Relaxed structures from a DFT study of these cases:
- a Ga dangling bond (backed by three N) with added F near the interface of HfO2 on GaN(0001)
- a Ga dangling bond (backed by three N) near the interface of HfO2 on GaN(0001)

They can include metastable forms and reference structures, such as a clean host or a free molecule. Learned potentials proposed many of the starting structures, and made any amorphous part.

A periodic cell (FGa75H4Hf36N75O73, net moment 1 μB), relaxed in r2SCAN:
264
Lattice="11.4785 0 0 -0.4415 11.47 0 0.3635 -0.1144 23.3649" pbc="T T T"
N 0.659 1.588 0.029
N 10.294 7.955 0.004
N 6.732 0.421 0.079
N 5.785 3.388 0.081
N 8.001 5.625 0.146
N 4.914 6.393 0.119
N 1.032 10.267 0.085
N 2.61 3.99 0.152
N 1.901 7.08 0.159
N 7.04 8.641 0.193
N 4.197 9.356 0.203
N 3.682 0.994 0.309
N 9.359 10.975 0.296
N 11.014 4.751 0.402
Ga 10.725 2.818 0.612
Ga 9.789 6.223 0.654
Ga 0.59 8.454 0.684
Ga 8.851 9.121 0.697
Ga 2.827 10.606 0.745
Ga 8.484 0.862 0.791
Ga 7.55 3.798 0.779
Ga 4.401 4.582 0.752
Ga 1.358 5.324 0.789
Ga 5.87 10.082 0.842
Ga 5.406 1.633 0.861
Ga 2.282 2.217 0.893
Ga 6.664 6.864 0.944
Ga 3.601 7.631 0.917
Ga -0.293 11.404 0.942
N 10.695 2.831 2.556
N 9.711 6.242 2.573
N 8.474 0.774 2.748
N 7.605 3.825 2.74
N 4.456 4.58 2.741
Ga 10.985 4.756 2.699
N 0.535 8.399 2.692
N 8.899 9.171 2.7
N 2.755 10.674 2.742
N 5.393 1.545 2.793
N 2.289 2.252 2.821
N 1.357 5.317 2.781
N 6.682 6.856 2.844
N 3.589 7.621 2.838
N 5.842 9.975 2.793
N -0.342 11.408 2.841
Ga 10.235 7.909 3.343
Ga 6.73 0.276 3.425
Ga 3.63 0.98 3.409
Ga 0.514 1.745 3.427
Ga 8.963 2.556 3.414
Ga 5.828 3.341 3.391
Ga 2.695 4.06 3.412
Ga 8.087 5.6 3.436
Ga 4.912 6.34 3.442
Ga 1.794 7.102 3.411
Ga 7.157 8.668 3.402
Ga 4.075 9.422 3.407
Ga 1.004 10.14 3.409
Ga 9.329 10.933 3.392
F 9.934 4.454 4.255
N 5.837 3.304 5.348
N 10.229 7.862 5.335
N 6.709 0.23 5.369
N 3.611 0.992 5.361
N 0.5 1.774 5.38
N 8.909 2.473 5.405
N 2.744 4.059 5.371
N 8 5.62 5.411
N 4.92 6.358 5.389
N 1.84 7.125 5.376
N 7.146 8.65 5.366
N 4.062 9.412 5.364
N 0.964 10.155 5.371
N 9.344 10.915 5.356
Ga 8.468 0.709 6.026
Ga 5.389 1.509 5.97
Ga 2.279 2.27 5.985
Ga 7.609 3.8 5.997
Ga 4.516 4.566 5.995
N 11.186 4.838 5.981
Ga 6.681 6.88 6.028
Ga 3.604 7.642 6.009
Ga 0.498 8.373 6.02
Ga 8.91 9.14 6.016
Ga 5.824 9.918 6.003
Ga 2.732 10.673 5.996
Ga 11.106 11.436 5.989
Ga 10.652 2.993 6.109
Ga 1.511 5.363 6.076
Ga 9.756 6.127 6.084
N 5.397 1.484 7.913
N 2.284 2.259 7.935
N 4.506 4.562 7.941
N 2.725 10.663 7.945
N 11.545 -0.028 7.951
N 8.472 0.702 7.984
N 7.602 3.788 7.959
N 6.675 6.874 7.993
N 3.588 7.623 7.975
N 0.488 8.369 7.985
N 8.901 9.149 7.984
N 5.814 9.9 7.956
N 10.672 3.001 8.093
N 1.432 5.335 8.053
N 9.758 6.119 8.056
Ga 3.63 0.988 8.53
Ga 5.822 3.265 8.537
Ga 6.7 0.2 8.594
Ga 0.547 1.725 8.63
Ga 8.886 2.479 8.617
Ga 2.759 4.026 8.578
Ga 11.103 4.839 8.64
Ga 7.991 5.586 8.615
Ga 4.909 6.348 8.613
Ga 1.833 7.13 8.644
Ga 4.058 9.402 8.603
Ga 0.947 10.169 8.562
Ga 10.197 7.887 8.683
Ga 7.136 8.655 8.653
Ga 9.361 10.917 8.652
N 6.71 0.181 10.54
N 3.654 0.984 10.453
N 5.816 3.243 10.463
N 2.781 4.012 10.51
N 0.939 10.179 10.5
N 0.577 1.741 10.605
N 8.889 2.461 10.588
N 7.971 5.567 10.561
N 4.881 6.341 10.582
N 1.804 7.11 10.626
N 10.187 7.875 10.641
N 7.122 8.665 10.612
N 4.041 9.401 10.56
N 9.382 10.918 10.623
N 11.113 4.846 10.673
Ga 5.406 1.477 11.142
Ga 2.389 2.239 11.134
Ga 10.676 3.016 11.074
Ga 7.545 3.765 11.069
Ga 4.537 4.514 11.149
Ga 0.47 8.438 11.14
Ga 2.712 10.698 11.073
Ga 8.444 0.649 11.197
Ga 1.48 5.259 11.15
Ga 6.671 6.879 11.167
Ga 3.575 7.645 11.211
Ga 11.585 -0.048 11.267
Ga 9.701 6.102 11.307
Ga 5.776 9.928 11.293
Ga 8.879 9.148 11.379
O 5.393 1.266 12.943
O 10.593 2.794 12.935
O 7.497 3.638 12.931
H 8.85 9.251 12.929
O 2.501 10.997 12.857
O 2.535 2.32 13.017
O 4.832 4.215 12.972
O 2.11 5.252 12.955
O 6.412 6.87 13.009
O 0.627 8.617 13.011
O 0.335 0.041 13.142
O 8.307 0.591 13.13
O 9.207 6.22 13.073
O 3.398 7.86 13.097
O 5.639 9.914 13.153
Hf 0.702 1.906 13.947
Hf 8.819 2.456 13.91
Hf 1.541 7.023 13.884
Hf 3.95 0.795 14.122
Hf 6.481 5.08 14.114
Hf 5.143 8.014 14.201
Hf 1.24 10.168 14.342
Hf 3.387 4.345 14.376
O 4.725 6.021 14.644
O 11.426 5.966 14.643
Hf 6.908 11.045 14.669
O 8.876 4.112 15.046
Hf 9.417 6.199 15.006
O 6.84 8.975 14.976
O 1.474 3.409 15.104
O 1.888 0.813 15.181
O 3.101 10.429 15.153
O 10.47 1.836 15.358
O 4.018 2.488 15.416
O 2.412 5.912 15.422
O 5.589 0.375 15.537
O 1.452 8.268 15.476
O 7.771 1.718 15.575
O 7.423 6.338 15.625
O 5.992 4.089 15.803
O -0.124 10.174 15.813
O 8.582 10.702 15.886
O 4.298 8.347 16.134
O 9.708 7.938 16.229
Hf 0.683 4.9 16.272
Hf 10.722 0.189 16.677
Hf 6.014 2.203 16.711
Hf 7.832 8.785 16.672
O 9.965 5.264 16.802
Hf 4.222 10.355 16.832
Hf 2.547 2.108 16.917
Hf 9.311 3.122 16.905
Hf 2.968 7.088 17.022
O 6.278 10.179 17.101
O 2.444 4.206 17.223
Hf 0.023 8.583 17.175
O 4.571 5.813 17.335
Hf 6.598 5.467 17.448
O 0.741 6.543 17.462
O 0.875 1.255 17.621
O 7.495 3.461 17.612
O 11.318 3.607 17.572
O 3.548 0.427 17.692
O 2.077 8.872 17.877
O 9.788 1.432 18.03
O 6.826 7.522 17.953
O 4.304 2.709 18.161
O 10.681 10.221 18.188
O 6.153 0.92 18.352
O 8.243 9.559 18.647
O 8.392 5.841 18.741
Hf 3.688 4.616 18.82
Hf 10.357 5.647 18.767
O 4.481 9.847 18.838
O 2.973 6.615 19.108
O 10.55 7.658 19.059
Hf 6.444 10.563 19.141
Hf 11.512 2.357 19.213
O 5.761 4.778 19.25
O 1.883 3.273 19.476
Hf 4.359 1.01 19.64
O 9.981 3.766 19.571
Hf 7.914 7.585 19.747
Hf 2.901 8.93 19.715
Hf 9.696 10.512 19.927
O 11.465 0.616 20.297
O 8.403 0.185 20.411
O 2.496 10.744 20.384
O 6.501 8.948 20.465
O 5.782 0.007 20.749
O 5.502 2.44 20.748
O 1.437 7.978 20.868
O 9.109 8.758 20.947
O 3.808 4.688 20.98
O 9.956 5.966 20.999
O 2.861 1.583 21.119
O 6.856 6.44 21.146
O 4.073 7.941 21.07
O 7.847 3.422 21.182
Hf 6.028 4.373 21.159
O 1.186 5.277 21.227
Hf 10.919 7.836 21.226
O 11.229 9.884 21.174
O 11.471 2.921 21.34
Hf 7.123 1.333 21.497
Hf 1.964 3.399 21.549
Hf 2.686 6.463 21.46
Hf 1.493 -0.038 21.575
Hf 9.795 3.991 21.583
Hf 5.804 8.039 22.068
H 8.121 5.762 22.546
H 9.801 10.877 22.647
H 4.024 0.995 22.659
N 9.258 2.487 23.337

A periodic cell (FGa75H4Hf36N75O73, charge +1), relaxed in r2SCAN:
264
Lattice="11.4785 0 0 -0.4415 11.47 0 0.3635 -0.1144 23.3649" pbc="T T T"
N 0.647 1.595 0.047
N 10.289 7.946 0.02
N 6.728 0.424 0.077
N 5.791 3.388 0.087
N 2.632 3.979 0.134
N 4.914 6.397 0.121
N 1.918 7.116 0.119
N 1.026 10.274 0.089
N 8.003 5.629 0.165
N 7.037 8.645 0.193
N 4.199 9.368 0.2
N 3.676 1 0.309
N 9.358 10.974 0.299
N 11.048 4.77 0.448
Ga 10.717 2.818 0.596
Ga 4.412 4.584 0.749
Ga 1.426 5.357 0.731
Ga 9.78 6.227 0.669
Ga 0.592 8.459 0.676
Ga 8.847 9.121 0.694
Ga 2.825 10.612 0.739
Ga 8.48 0.86 0.776
Ga 7.55 3.797 0.776
Ga 5.868 10.086 0.837
Ga 5.402 1.636 0.858
Ga 2.279 2.224 0.894
Ga 6.653 6.874 0.936
Ga 3.605 7.646 0.905
Ga -0.296 11.406 0.948
Ga 11.061 4.774 2.523
N 10.662 2.877 2.581
N 9.729 6.172 2.643
N 8.471 0.765 2.742
N 7.609 3.821 2.749
N 4.466 4.578 2.74
N 1.42 5.345 2.71
N 0.529 8.398 2.692
N 8.906 9.153 2.703
N 2.75 10.679 2.74
N 5.386 1.546 2.793
N 2.272 2.262 2.826
N 6.684 6.858 2.84
N 3.597 7.632 2.831
N 5.844 9.976 2.791
N -0.349 11.426 2.849
Ga 6.721 0.275 3.42
Ga 3.618 0.986 3.406
Ga 0.494 1.767 3.438
Ga 8.943 2.533 3.39
Ga 5.822 3.337 3.393
Ga 2.698 4.071 3.396
Ga 8.056 5.601 3.415
Ga 4.907 6.343 3.432
Ga 1.805 7.107 3.394
Ga 10.239 7.892 3.354
Ga 7.156 8.671 3.398
Ga 4.074 9.429 3.402
Ga 0.999 10.146 3.405
Ga 9.33 10.924 3.389
F 10.852 4.452 4.467
N 10.227 7.879 5.346
N 6.713 0.237 5.365
N 3.608 0.995 5.359
N 0.493 1.776 5.399
N 8.937 2.525 5.379
N 5.833 3.307 5.351
N 2.715 4.064 5.365
N 8.043 5.593 5.38
N 4.925 6.353 5.38
N 1.827 7.112 5.368
N 7.149 8.645 5.362
N 4.061 9.41 5.361
N 0.965 10.155 5.368
N 9.341 10.93 5.353
N 11.099 4.823 5.907
Ga 8.468 0.729 6.012
Ga 5.385 1.509 5.971
Ga 2.278 2.268 5.991
Ga 7.603 3.8 6.004
Ga 4.501 4.566 5.991
Ga 6.687 6.871 6.011
Ga 3.603 7.638 6.003
Ga 0.504 8.379 6.023
Ga 8.903 9.161 6.02
Ga 5.824 9.917 5.999
Ga 2.733 10.674 5.995
Ga 11.11 11.427 5.994
Ga 1.496 5.363 6.093
Ga 9.712 6.196 6.132
Ga 10.641 2.903 6.217
N 5.394 1.483 7.91
N 2.277 2.258 7.939
N 4.493 4.56 7.935
N 5.812 9.896 7.949
N 2.722 10.662 7.941
N 11.543 -0.029 7.954
N 8.473 0.711 7.97
N 7.599 3.786 7.959
N 1.396 5.326 8.04
N 6.681 6.863 7.975
N 3.582 7.615 7.967
N 0.487 8.367 7.985
N 8.899 9.149 7.985
N 10.668 2.998 8.143
N 9.765 6.112 8.066
Ga 3.628 0.985 8.531
Ga 5.812 3.265 8.537
Ga 6.698 0.197 8.589
Ga 8.867 2.475 8.647
Ga 2.746 4.025 8.581
Ga 7.985 5.579 8.627
Ga 4.908 6.344 8.606
Ga 1.828 7.124 8.645
Ga 7.132 8.651 8.649
Ga 4.054 9.397 8.599
Ga 0.947 10.167 8.567
Ga 0.556 1.71 8.661
Ga 11.096 4.837 8.7
Ga 10.199 7.895 8.695
Ga 9.357 10.92 8.655
N 6.708 0.178 10.533
N 3.651 0.982 10.45
N 5.811 3.243 10.46
N 2.773 4.011 10.509
N 0.935 10.175 10.501
N 0.575 1.736 10.622
N 8.881 2.458 10.604
N 7.968 5.564 10.563
N 4.879 6.339 10.573
N 1.8 7.102 10.62
N 10.184 7.871 10.645
N 7.119 8.66 10.604
N 4.037 9.397 10.553
N 9.377 10.918 10.623
N 11.108 4.843 10.696
Ga 5.403 1.474 11.138
Ga 2.39 2.236 11.143
Ga 10.67 3.007 11.093
Ga 7.535 3.763 11.082
Ga 0.47 8.434 11.145
Ga 2.71 10.695 11.073
Ga 8.437 0.642 11.209
Ga 4.532 4.514 11.15
Ga 1.482 5.257 11.167
Ga 6.665 6.878 11.168
Ga 3.572 7.642 11.208
Ga 11.581 -0.056 11.278
Ga 9.692 6.104 11.322
Ga 5.771 9.924 11.289
Ga 8.872 9.146 11.379
O 5.391 1.265 12.936
O 10.589 2.793 12.946
O 7.491 3.635 12.938
H 8.841 9.248 12.927
O 2.493 10.997 12.853
O 2.534 2.316 13.02
O 4.828 4.218 12.971
O 2.11 5.25 12.961
O 6.404 6.87 13.006
O 0.623 8.613 13.011
O 0.327 0.035 13.148
O 8.303 0.589 13.134
O 9.191 6.218 13.08
O 3.392 7.856 13.09
O 5.636 9.911 13.147
Hf 8.814 2.454 13.92
Hf 1.539 7.021 13.889
Hf 0.699 1.902 13.952
Hf 3.949 0.793 14.115
Hf 6.48 5.083 14.116
Hf 5.136 8.015 14.197
Hf 1.237 10.165 14.342
Hf 3.392 4.343 14.385
O 4.723 6.023 14.646
O 11.422 5.962 14.642
Hf 6.906 11.039 14.673
Hf 9.415 6.196 15.012
O 6.836 8.971 14.972
O 1.473 3.406 15.102
O 8.87 4.11 15.052
O 3.102 10.425 15.143
O 1.886 0.808 15.183
O 10.467 1.831 15.363
O 4.019 2.484 15.414
O 2.41 5.912 15.427
O 5.587 0.374 15.532
O 1.449 8.266 15.479
O 7.77 1.715 15.583
O 7.42 6.34 15.627
O 5.982 4.091 15.803
O -0.124 10.171 15.817
O 8.583 10.695 15.885
O 4.294 8.345 16.132
O 9.707 7.934 16.234
Hf 0.681 4.896 16.271
Hf 10.716 0.183 16.678
Hf 6.011 2.202 16.708
Hf 7.828 8.779 16.668
O 9.961 5.259 16.804
Hf 4.221 10.355 16.822
Hf 2.543 2.099 16.907
Hf 9.307 3.117 16.912
Hf 2.964 7.092 17.021
O 6.279 10.182 17.092
O 2.445 4.198 17.214
Hf 0.019 8.583 17.176
O 4.564 5.817 17.339
Hf 6.595 5.467 17.445
O 0.73 6.539 17.469
O 0.876 1.249 17.631
O 7.488 3.461 17.611
O 11.32 3.599 17.565
O 3.546 0.421 17.683
O 2.074 8.872 17.872
O 9.786 1.425 18.035
O 6.821 7.522 17.952
O 4.292 2.701 18.164
O 10.682 10.217 18.195
O 6.149 0.923 18.354
O 8.242 9.556 18.644
O 8.387 5.839 18.742
Hf 3.684 4.607 18.808
Hf 10.353 5.649 18.759
O 4.478 9.855 18.83
O 2.963 6.608 19.117
O 10.53 7.654 19.069
Hf 6.442 10.566 19.132
Hf 11.512 2.352 19.208
O 5.757 4.771 19.244
O 1.87 3.299 19.479
O 9.966 3.756 19.55
Hf 4.35 1.007 19.631
Hf 7.913 7.587 19.74
Hf 2.895 8.954 19.706
Hf 9.689 10.511 19.929
O 11.452 0.62 20.306
O 8.394 0.183 20.409
O 2.48 10.759 20.374
O 6.501 8.951 20.457
O 5.77 0.002 20.745
O 5.481 2.438 20.754
O 1.419 7.989 20.836
O 3.798 4.694 20.969
O 9.952 5.953 21.008
O 9.102 8.756 20.953
O 2.842 1.586 21.115
Hf 6.012 4.372 21.148
O 6.85 6.44 21.145
O 4.067 7.973 21.067
O 7.831 3.411 21.173
Hf 10.91 7.835 21.224
O 11.217 9.886 21.187
O 11.461 2.932 21.349
O 1.17 5.287 21.275
Hf 2.681 6.478 21.405
Hf 7.104 1.324 21.487
Hf 1.964 3.409 21.54
Hf 9.768 3.982 21.547
Hf 1.481 -0.031 21.574
Hf 5.801 8.046 22.054
H 8.136 5.767 22.561
H 4.014 1.006 22.659
H 9.809 10.867 22.651
N 9.259 2.495 23.341

A periodic cell (FGa75H4Hf36N75O73, charge -1), relaxed in r2SCAN:
264
Lattice="11.4785 0 0 -0.4415 11.47 0 0.3635 -0.1144 23.3649" pbc="T T T"
N 8.947 2.59 0.019
N 5.761 3.364 0.017
N 6.726 0.416 0.073
N 0.598 1.564 0.115
N 2.562 3.97 0.1
N 10.983 4.722 0.097
N 4.902 6.372 0.098
N 1.842 7.018 0.128
N 10.264 7.893 0.064
N 1.01 10.244 0.099
N 8.016 5.634 0.219
N 7.011 8.632 0.195
N 4.175 9.337 0.207
N 9.338 10.929 0.314
N 3.677 0.965 0.352
Ga 7.534 3.781 0.735
Ga 4.371 4.559 0.71
Ga 0.567 8.426 0.699
Ga 8.826 9.081 0.722
Ga 8.491 0.847 0.78
Ga 10.747 2.891 0.764
Ga 1.256 5.256 0.797
Ga 9.844 6.12 0.786
Ga 5.851 10.074 0.844
Ga 2.808 10.585 0.765
Ga 5.399 1.619 0.862
Ga 2.254 2.19 0.884
Ga 6.647 6.849 0.938
Ga 3.564 7.594 0.886
Ga -0.326 11.379 0.974
N 8.474 0.754 2.742
N 10.738 2.942 2.693
N 7.505 3.789 2.659
N 4.435 4.572 2.706
N 9.801 6.171 2.697
N 0.535 8.394 2.699
N 8.884 9.148 2.718
N 5.38 1.523 2.793
N 2.291 2.245 2.818
N 1.365 5.314 2.753
N 6.667 6.856 2.838
N 3.585 7.614 2.812
N 5.833 9.97 2.795
N 2.74 10.658 2.756
N -0.36 11.395 2.87
Ga 6.724 0.27 3.429
Ga 3.621 0.968 3.405
Ga 0.521 1.733 3.441
Ga 8.915 2.545 3.399
Ga 5.79 3.327 3.37
Ga 2.695 4.054 3.401
Ga 11.073 4.791 3.404
Ga 8.041 5.57 3.421
Ga 4.898 6.327 3.428
Ga 1.802 7.094 3.401
Ga 10.235 7.905 3.36
Ga 7.139 8.658 3.414
Ga 4.067 9.41 3.404
Ga 0.994 10.131 3.425
Ga 9.315 10.916 3.412
F 9.337 4.295 4.172
N 5.824 3.304 5.337
N 10.225 7.871 5.345
N 6.699 0.223 5.374
N 3.612 0.985 5.36
N 0.508 1.752 5.391
N 8.889 2.414 5.444
N 2.738 4.057 5.364
N 11.201 4.834 5.444
N 7.949 5.656 5.446
N 4.902 6.359 5.379
N 1.83 7.118 5.368
N 7.128 8.659 5.375
N 4.05 9.402 5.365
N 0.959 10.152 5.383
N 9.336 10.895 5.371
Ga 5.387 1.512 5.966
Ga 2.282 2.268 5.977
Ga 10.66 3.041 6.024
Ga 7.605 3.799 5.986
Ga 4.503 4.567 5.988
Ga 1.434 5.337 6.044
Ga 9.788 6.08 6.002
Ga 6.654 6.896 6.043
Ga 3.584 7.631 6.004
Ga 0.495 8.369 6.016
Ga 8.901 9.123 6.021
Ga 5.806 9.92 6.006
Ga 2.726 10.672 5.997
Ga 11.096 11.432 5.994
Ga 8.461 0.68 6.051
N 5.392 1.49 7.914
N 2.287 2.265 7.931
N 4.502 4.568 7.94
N 2.722 10.671 7.95
N 11.539 -0.024 7.957
N 8.468 0.692 8.008
N 10.68 3.037 8.02
N 7.595 3.791 7.958
N 1.41 5.333 8.016
N 9.784 6.095 7.987
N 6.667 6.885 8.009
N 3.582 7.625 7.974
N 0.49 8.375 7.985
N 8.897 9.142 7.991
N 5.804 9.908 7.963
Ga 3.626 0.997 8.536
Ga 5.82 3.271 8.535
Ga 6.69 0.209 8.603
Ga 0.538 1.745 8.598
Ga 8.899 2.49 8.578
Ga 2.746 4.039 8.559
Ga 11.107 4.84 8.634
Ga 8.005 5.592 8.579
Ga 4.904 6.352 8.611
Ga 1.826 7.122 8.627
Ga 4.048 9.405 8.603
Ga 0.944 10.176 8.566
Ga 10.199 7.868 8.654
Ga 7.13 8.665 8.655
Ga 9.362 10.91 8.657
N 3.649 1.001 10.464
N 5.819 3.251 10.466
N 2.775 4.027 10.499
N 7.982 5.582 10.541
N 0.939 10.191 10.507
N 6.699 0.197 10.552
N 0.571 1.756 10.581
N 8.898 2.473 10.563
N 4.879 6.351 10.582
N 1.801 7.116 10.616
N 10.187 7.874 10.622
N 7.12 8.681 10.612
N 4.035 9.412 10.563
N 9.383 10.923 10.627
N 11.111 4.852 10.664
Ga 2.376 2.258 11.133
Ga 10.677 3.023 11.075
Ga 7.556 3.777 11.052
Ga 4.534 4.522 11.135
Ga 1.475 5.271 11.145
Ga 6.673 6.89 11.15
Ga 0.467 8.445 11.133
Ga 2.71 10.713 11.088
Ga 8.445 0.663 11.178
Ga 5.398 1.492 11.168
Ga 3.57 7.654 11.206
Ga 11.584 -0.027 11.265
Ga 9.703 6.11 11.307
Ga 5.772 9.939 11.289
Ga 8.883 9.152 11.371
O 10.598 2.8 12.933
O 7.517 3.666 12.924
H 8.866 9.237 12.922
O 2.507 11.023 12.872
O 5.365 1.29 12.972
O 2.517 2.376 13.028
O 4.825 4.223 12.96
O 2.086 5.263 12.956
O 6.418 6.899 12.995
O 0.625 8.63 13.008
O 0.335 0.079 13.137
O 8.306 0.603 13.11
O 9.239 6.223 13.085
O 3.394 7.873 13.092
O 5.632 9.931 13.149
Hf 8.818 2.464 13.91
Hf 1.543 7.044 13.89
Hf 0.703 1.934 13.985
Hf 6.47 5.103 14.092
Hf 3.919 0.832 14.17
Hf 5.147 8.038 14.193
Hf 1.235 10.195 14.346
Hf 3.373 4.351 14.357
O 4.722 6.036 14.623
O 11.446 5.981 14.676
Hf 6.887 11.082 14.651
Hf 9.439 6.183 15.021
O 6.831 8.998 14.976
O 8.945 4.105 15.062
O 1.874 0.809 15.164
O 1.498 3.417 15.19
O 3.087 10.454 15.178
O 10.465 1.84 15.365
O 2.428 5.921 15.427
O 5.568 0.401 15.547
O 7.759 1.707 15.532
O 3.983 2.537 15.466
O 1.468 8.276 15.483
O 7.444 6.33 15.588
O 6.038 4.099 15.776
O -0.148 10.154 15.803
O 8.558 10.72 15.87
O 4.304 8.386 16.12
O 9.702 7.937 16.234
Hf 0.706 4.944 16.324
Hf 10.724 0.18 16.671
Hf 6.008 2.231 16.704
Hf 7.842 8.836 16.659
Hf 9.371 3.137 16.915
O 10.005 5.251 16.858
Hf 4.204 10.401 16.859
Hf 2.989 7.135 17.003
Hf 2.517 2.216 17.055
O 6.252 10.183 17.117
Hf 0.004 8.592 17.196
O 4.658 5.86 17.302
O 2.439 4.357 17.359
Hf 6.681 5.469 17.428
O 0.729 6.591 17.514
O 0.855 1.175 17.559
O 7.54 3.46 17.595
O 11.412 3.56 17.565
O 3.56 0.522 17.71
O 6.884 7.52 17.914
O 2.061 8.912 17.868
O 9.8 1.428 18.04
O 4.432 2.837 18.105
O 10.645 10.213 18.195
O 6.13 0.923 18.339
O 8.21 9.586 18.66
Hf 3.832 4.74 18.803
O 8.433 5.832 18.793
O 4.446 9.835 18.842
Hf 10.409 5.657 18.852
O 3.085 6.733 19.061
O 10.462 7.686 19.097
Hf 11.532 2.266 19.186
Hf 6.397 10.581 19.158
O 2.124 2.725 19.305
O 5.868 4.868 19.253
Hf 4.337 1.155 19.629
O 10.079 3.744 19.599
Hf 7.914 7.604 19.718
Hf 2.869 8.938 19.718
Hf 9.658 10.497 19.948
O 11.416 0.578 20.316
O 8.371 0.184 20.425
O 6.449 8.938 20.446
O 2.381 10.733 20.366
O 5.727 0.068 20.738
O 5.562 2.514 20.668
O 1.376 5.129 20.705
O 1.367 7.904 20.839
O 3.904 4.702 20.956
O 10.069 5.925 21.038
O 9.052 8.761 20.989
O 4.013 7.923 21.118
O 7.934 3.44 21.238
Hf 6.15 4.418 21.175
O 6.9 6.47 21.165
O 11.185 9.88 21.23
O 2.976 1.513 21.312
O 11.664 2.873 21.265
Hf 10.857 7.853 21.294
Hf 2.13 3.354 21.438
Hf 2.646 6.444 21.425
Hf 7.106 1.358 21.498
Hf 1.458 -0.044 21.623
Hf 9.986 3.943 21.653
Hf 5.79 8.031 22.068
H 8.262 5.777 22.599
H 3.998 0.952 22.699
H 9.801 10.819 22.667
